Computed values

With ωB97M-V//r²SCAN+rVV10, we obtain for the reaction O-Sn(tBu)(NMe2)2* + H2O → O-Sn(tBu)(NMe2)(OH)* + HNMe2 (co-reactant's ligand exchange; following O-H* + Sn(tBu)(NMe2)3 → O-Sn(tBu)(NMe2)2* + HNMe2; the grafted Sn is bonded to one O and one OH of the surface) on (010)-oriented β-Ga2O3 with a hydroxylated surface, 5.8 terminal and 5.8 bridge-bonded OH per nm² (1.37 nm² cell) (remark: r2SCAN+rVV10 missed its lab check on barriers; a higher saddle may lie on the way; a lower path may exist; the barrier may be largely the molecule's release from another site) an activation energy with respect to the adsorbed reactant of 1.23 eV, a saddle-point energy relative to the separated reactants of 0.46 eV and an Ea,rev (from adsorbed products) of 0.54 eV.

Calculations on a Zn substitutional on In in bixbyite In2O3 in Ia-3 (on the In site with 6 O neighbours at a mean 2.19 Å, net spin 1 μB at charge 0 and 0 μB at charge -1, in a metastable form at charge 0) with HISS (remark: the same atoms are lower as another defect; such values missed their lab check) yield a reorganization energy in charge state 0, from the optimized geometry of charge state -1 of 0.95 eV, a dimensionless Huang–Rhys coupling constant S for the defect relaxing in charge state 0 from its charge -1 geometry of 30, a ħΩ (charge 0, 0/-1 configuration coordinate) of 27 meV, a reorganization energy in charge state -1, from the optimized geometry of charge state 0 of 1.52 eV, a dimensionless Huang–Rhys coupling constant S for the defect relaxing in charge state -1 from its charge 0 geometry of 41 and a ħΩ (charge -1, 0/-1 configuration coordinate) of 34 meV.

With r²SCAN+rVV10//rev-vdW-DF2, we obtain for the decomposition of surface-bound NH3 to surface-bound NH2 and H on Rh(211) with 9.4 coadsorbed NH per nm² (1.07 nm² cell) (remark: the same calculation in rev-vdW-DF2 missed its lab check on clean surfaces' barriers; the slab's lower magnetic state isn't used; it binds differently on the clean surface) an ETS(covered) − ETS(clean), both relative to the gas phase of 1.10 eV.

Calculations on an O atom (bonded to 2 In and 2 Zn; 3.57 Å from the defect) at an O vacancy with one H 2.4 Å away (charge -1; as H on metal; the missing O was bonded to 2 In and 2 Zn; the metals nearest to the vacant site are In at 1.8 Å, Zn at 2.2 Å, In at 2.4 Å, Zn at 2.4 Å and Zn at 3.5 Å) in amorphous indium-zinc oxide (1:2 In:Zn) with LAK on r²SCAN geometries (remark: such values missed their lab check; a learned potential made the glass; it may ionize in a larger cell; metals trap two of the electrons, and in HSE06 such forms are almost never as stable as charge +1) yield a NQCC C_Q for ¹⁷O of -1.25 MHz.

Calculations on amorphous tin zinc oxide (Sn:Zn = 1:1 in atomic ratio) with interstitial hydrogen (charge -1, as a hydroxyl whose O is bonded to Zn at 2.04 Å, Zn at 2.05 Å, Sn at 2.25 Å, with the next O 1.52 Å from H) with DFT (r2SCAN) (remark: a learned potential made the glass; this method's wavenumbers just missed their lab check) yield an O-H stretching mode frequency (harmonic) of 2638 1/cm, an O-H bond length of 1.018 Å and a Bader charge of H of 0.62 e.

With RPBE, we obtain for a single Pd adatom at a triangular-microfacet step edge (B step) on the (0001) face of Ti a step attachment energy at the ascending step edge, relative to the terrace (negative if bound to the step) of -0.210 eV.

Calculations on a short-circuited RuO2(110)/P4mm-BaTiO3(001)/RuO2(110) heterostructure with O-terminated RuO2 at both interfaces (11 cation planes thick, ending in TiO2, rutile RuO2 strained to fit the film, abrupt single-domain model, polarity named as it started, at the interface that the polarization points away from) with r²SCAN+rVV10 (remark: not checked against measurements; the film didn't stay uniform, so its phase and any polarization are only the starting ones) yield an areal density of contacts between titanium in the film and oxygen in the electrode of 5.1 per nm², a minimum Ti(film)–O(electrode) interatomic distance d_min of 1.86 Å, an avg. contact length, film Ti to electrode O of 2.05 Å, an areal density of contacts between oxygen in the film and ruthenium in the electrode of 5.1 per nm², a minimum O(film)–Ru(electrode) interatomic distance d_min of 1.94 Å and an avg. contact length, film O to electrode Ru of 1.97 Å.

With r²SCAN+rVV10, we obtain for the band of the symmetric C-H stretch of CH3 bonded to C (one mode per cell) at the reacting site after the step AlMe2(OiPr) → AlMe(OiPr)* + Me* on clean Ru(0001) surface (1.0 nm² cell) (remark: such values missed their lab check in r2SCAN+rVV10; the product may have lower forms) a harm. freq. of 3019 1/cm, an anharmonic frequency (Morse estimate) of 2891 1/cm and a harmonic frequency with H replaced by D of 2169 1/cm.

Calculations on the elementary step Mo(N(CH3)2)4(ads) → Mo(N(CH3)2)3(ads) + N(CH3)2(ads) on an Mo(321) surface precovered by 7.2 C per nm² (1.67 nm² cell) with rev-vdW-DF2 (remark: this method missed its lab check on clean surfaces' barriers; the surface itself rearranges) yield a reverse barrier referenced to the products adsorbed separately of 3.03 eV and an Ea,app (from the gas-phase reactant) of -4.39 eV.

With DFT (r2SCAN), we obtain for NbN in Fm-3m (in tension along [221], other stresses relaxed) (remark: in r2SCAN the structure is unstable, or nearly so, even before it's strained) a length of the most stretched Nb–N bond at 0% tensile strain of 2.206 Å, a length of the most stretched Nb–N bond at 1% tensile strain of 2.208 Å, a length of the most stretched Nb–N bond at 2.5% tensile strain of 2.213 Å, a length of the most stretched Nb–N bond at 5% tensile strain of 2.223 Å, a length of the most stretched Nb–N bond at 6.2% tensile strain of 2.229 Å and a length of the most stretched Nb–N bond at 7.5% tensile strain of 2.235 Å.

Calculations on randomly placed interstitial N atoms in IrAl in Pm-3m (6.1 per 100 lattice sites, begun on the site that a learned potential chose, atoms at rest, averaged over directions) with PBEsol + Kubo-Greenwood (remark: not checked against measurements; spin-orbit coupling, which is left out, would probably raise it; the interstitials may not be on their most stable site; another site could change it twofold or more; many interstitials left their starting site) yield an electrical resistivity in the T → 0 limit of 118 uOhm cm and a residual electrical resistivity normalized by defect concentration of 19 μΩ cm per % of sites.

Calculations on an O atom (bonded to 2 Ga and 1 Zn; 3.65 Å from the defect) at interstitial H (charge -1; as H on metal; nearest metals Ga at 1.6 Å, Zn at 1.9 Å, Ga at 3.0 Å, Ga at 3.3 Å and Ga at 3.6 Å) in amorphous gallium-zinc oxide (2:1 Ga:Zn) with DFT (r2SCAN) (remark: such values missed their lab check; a learned potential made the glass; usually not the lowest form at this charge; includes a lasting rearrangement of the glass; the sign means little, as η is near 1) yield a NQCC C_Q for ¹⁷O of 4.51 MHz and an EFG asymmetry parameter η of 0.98.

Calculations on Nb-doped ZnO (P63mc, 1.39% of Zn sites substituted, 5.9×10²⁰ cm⁻³) (periodic array of neutral dopants, at the undoped r2SCAN lattice, site symmetry m, no spin-orbit coupling) with DFT (r2SCAN) (remark: not checked against measurements; another form is close in energy, and other methods may prefer it) yield a CBM weight on Nb of 0.6 % and a spin splitting at the bottom of the conduction band (E_minority − E_majority) of 0.010 eV.

With r²SCAN+rVV10, we obtain for the reaction Si-H* + W(NtBu)2(NMe2)2 → Si-NMe2* + WH(NtBu)2(NMe2) (ligand's swap with surface hydrogen) on Si(100)-(2×1), with one H on each dimer atom (1.18 nm² cell) a ZPE correction to the activation energy relative to the adsorbed state of 0.00 eV, a change in zero-point energy from the separated reactants to the transition state of 0.00 eV, a ΔZPE of adsorption prior to reaction of 0.00 eV and a ZPE correction to the reaction energy from separated reactants to separated products of -0.01 eV.

With ωB97X-D3(BJ), we obtain for gaseous NbF5(thf)⁻ (doublet, anion of: pentafluoro(tetrahydrofuran)niobium) a widest F–Nb–O angle of 179 °.

With PBEsol on HSE06 geometries, we obtain for an Y substitutional on La neighboring a Hf substitutional on La in hexagonal La2O3 (charge 0, spin 1/2, about C1 symmetry, nucleus: La with 7 O at 2.34 to 2.75 Å, 3.85 Å from the atom with the most spin) a spin density integrated over the atom's Voronoi cell of 0.008 electrons.

With hybrid DFT (HSE06), we obtain for a Cd substitutional on Al in ordered In0.25Al0.75As in P-43m (an ordered alloy) (remark: not checked against measurements) a highest stable defect charge state of 0.00 e and a lowest thermodynamically stable charge state of -1 e.

Calculations on an O atom (in a molecule with no bond to the surface; bonded to H and C; donating an H bond to O) of intact adsorbed EtCOOH on hydroxylated α-Al2O3(0001) surface with 15.3 bridging OH groups per nm² (coverage 0.73 per nm²) with HSE06 ΔSCF on r²SCAN+rVV10 geometries yield a BE(O 1s) relative to E_vac of the surface prior to adsorption (single-line experimental calibration) of 537.50 eV and a ΔEB(O 1s) relative to the substrate line of 3.34 eV.

Calculations on an extra Ag atom in amorphous SiO2 with one OH group to six Si (charge 0, mean over cells) with DFT (r2SCAN) (remark: the glass is a bond-switching model) yield a Bader charge of Ag at the migration saddle point of 0.16 e, a total magnetisation at the diffusion saddle point of 1 Bohr magnetons, a distance from Ag to its nearest atom at the transition state of migration of 2.33 Å and a host strain energy at the saddle point of the hop of 0.41 eV.

With DFT (r2SCAN), we obtain for a S substitutional on O neighboring a S substitutional on O in m-HfO2 (charge 0, on the O site with 3 Hf at 2.04 to 2.14 Å) (remark: such values missed their lab check) an O 1s initial-state CLS (binding-energy scale, perfect-crystal reference) of one atom at a distance of 2.4 Å from the defect centre of -0.14 eV, an O 1s initial-state CLS (binding-energy scale, perfect-crystal reference) of one atom at a distance of 2.6 Å from the defect centre of -0.03 eV, an O 1s initial-state CLS (binding-energy scale, perfect-crystal reference) of one atom at a distance of 3.0 Å from the defect centre of 0.19 eV, an O 1s initial-state CLS (binding-energy scale, perfect-crystal reference) of one atom at a distance of 3.4 Å from the defect centre of 0.10 eV, an O 1s initial-state CLS (binding-energy scale, perfect-crystal reference) of one atom at a distance of 3.7 Å from the defect centre of 0.28 eV and an initial-state O 1s core-level binding energy shift relative to the pristine crystal, averaged over 2 atoms at 3.8 Å from the defect center (lower value of 2 inequivalent site types at that distance) of -0.16 eV.

With TASK, we obtain for H interstitial near the interfaces of HfO2 on SiO2 on Si(110) (1.8 Å into the amorphous SiO2 from interface 1, the upper (110) face of Si against SiO2, bonded to 1 O at charge +1, bonded to 1 Hf + 1 Si at charge -1) (remark: one site in one model; its depth differs with its charge; the same calculation in HSE06 missed its lab check) a +1/-1 CTL with respect to the VBM of Si of 0.35 eV.

With r²SCAN+rVV10, we obtain for w-ZnO with 2.08% Sn and 2.08% compensating vacancies on the cation sublattice (stress-free, one quasi-random Zn46SnO48 cell) (remark: not checked against measurements) a unit-cell edge length a of 3.239 Å and a c-axis length of 5.180 Å.

Calculations on an H atom (no metal; nearest O at 2.62 and 2.70 Å; H at 0.746 Å) at an O vacancy with two H 2.3 and 2.4 Å away (charge +1; as H2; the missing O was bonded to 3 Ga; the metals nearest to the vacant site are Ga at 1.7 Å, Ga at 2.6 Å, Ga at 2.8 Å, Ga at 2.9 Å and Ga at 3.4 Å) in amorphous Ga-Zn oxide (Ga:Zn = 5:1) with LAK on r²SCAN geometries (remark: a learned potential made the glass; this form is never the stable one in HSE06) yield a local s spin magnetization inside the PAW sphere of 0.004 electrons.

With DFT (r2SCAN), we obtain for a Zn atom (bonded to 5 O; 3.84 Å from the defect) at an O vacancy (charge 0; the missing O was bonded to 3 In and 1 Ga; nearest metals Ga at 1.7 Å, In at 1.9 Å, In at 2.4 Å, In at 2.9 Å and In at 3.5 Å) in amorphous In-Ga-Zn oxide (In:Ga:Zn = 10:1:1) (remark: such values missed their lab check; a learned potential made the glass) a ⁶⁷Zn quadrupole coupling C_Q (eQV_zz/h) of 15.3 MHz and an EFG asymmetry parameter η of 0.26.

With DFT (r2SCAN), we obtain for the C self-interstitial neighboring substitutional Mg in diamond (C) (charge -2, C1 but nearly Cs symmetry, local vibrational mode: the highest of 2 found about its light atoms, mostly of atoms other than the defect's C) (remark: the defect has a further local mode, which wasn't calculated) a fractional contribution of a nearby carbon atom to the kinetic energy of the mode (greater of 2 such contributions) of 0.55, a fraction of the mode's kinetic energy on one C atom 1.51 Å from the defect C atom of 0.15, a fraction of the mode's kinetic energy on one C atom 1.61 Å from the defect C atom of 0.14 and a modal KE fraction (nearby C, lower value of 2) of 0.13.

With RPBE+D4, we obtain for Cl diffusion along the coincidence interface of Cu(111) with two sheets of graphene (matched at 12:13 surface cells, rotated by 16.1°, graphene strained by -1.5% and -1.5%) (remark: the same calculation in r2SCAN missed its lab check; an idealized interface) an energy barrier for migration along [-101] of the pair formed by Cl on a Cu site and a Cu vacancy of 0.73 eV, an energy barrier for migration along [1-21] of the pair formed by Cl on a Cu site and a Cu vacancy of 0.73 eV, a barrier to chlorine migration by an interstitial or interstitialcy mechanism along [-101] of 0.20 eV and a barrier to chlorine migration by an interstitial or interstitialcy mechanism along [1-21] of 0.20 eV.

With DFT (r2SCAN), we obtain for a vacant O site neighboring an Y substitutional on Hf in ordered Hf0.5Zr0.5O2 in Pc (an ordered alloy, in its lowest form at each charge) (remark: not checked against measurements) a charge-state transition level (+1/0) referenced to the VBM of 3.06 eV, a ∂(ε(+1/0) − E_VBM)/∂P of -6 meV/GPa and a pressure coefficient of EC − ε(+1/0) of 19 meV/GPa.

With RPBE//rev-vdW-DF2, we obtain for the reaction Co(Cp)* + H* → Co* + CpH* on Co/Si-terminated CoSi2(110) (remark: this method puts whole depositions too far uphill) a reaction energy at infinite separation of the adsorbed species of -0.81 eV.

Calculations on the reaction of SiF3-H with aqueous H3O⁺ that breaks the Si-H bond by acid hydrolysis (3 further explicit waters, etchant at 1 mol/L, associative path) with ωB97M-V/SMD//B3LYP-D4 (remark: this method missed its lab check; probably too high, as the hydronium must stay beside the bond) yield a gas-phase electronic contribution to the activation free energy at 25 °C of 85.5 kJ mol⁻¹, a ΔΔG‡_solv (continuum model, 25 °C) of -47.5 kJ mol⁻¹, a zero-point vibrational energy (ZPVE) contribution to the Gibbs energy of activation at 25 °C of 8.5 kJ mol⁻¹, a thermal correction to ΔH‡ at 25 °C (ZPE not included) of -5.9 kJ mol⁻¹ and a −TΔ‡S (25 °C) of 64.7 kJ mol⁻¹.

Calculations on an O substitutional on F neighboring a Na substitutional on Ca in α-CaF2 (charge +2, Cs symmetry, local vibrational mode: the highest of 2, mainly a stretch of F-O) with DFT (r2SCAN) (remark: the structure may be metastable in r2SCAN; the structure changed as it relaxed) yield a harmonic wavenumber shift Δν on substituting ¹⁸O for ¹⁶O at the defect's oxygen site of -28.0 1/cm.

With DFT (r2SCAN), we obtain for a Zn atom (bonded to 4 O; 3.00 Å from the defect) at interstitial H (charge +1; as a hydroxyl; nearest metals Ga at 2.5 Å, Zn at 2.6 Å, Zn at 2.7 Å, Ga at 2.8 Å and Zn at 3.0 Å) in amorphous gallium-zinc oxide (1:2 Ga:Zn) (remark: not checked against measurements; a learned potential made the glass; includes a lasting rearrangement of the glass; without the cell's charged background, about 0.2 eV higher per unit of positive charge; with the core hole its sign may differ) a ΔEB(Zn 1s, initial state) with respect to the pristine-film Zn average of 0.14 eV and an initial-state chemical shift of the Zn 1s XPS binding energy from the same atom's defect-free value of 0.17 eV.

With PBEsol on HSE06 geometries, we obtain for As on N's site next to Fe on Ga's site in wurtzite GaN in P63mc (charge -1, spin 2, about C1 symmetry, nucleus: Ga with 4 N at 1.90 to 1.96 Å, 3.23 Å from the atom with the most spin) a nuclear quadrupole coupling constant (NQCC) of gallium-69 of -11.9 MHz and a spin density integrated over the atom's Voronoi cell of 0.011 electrons.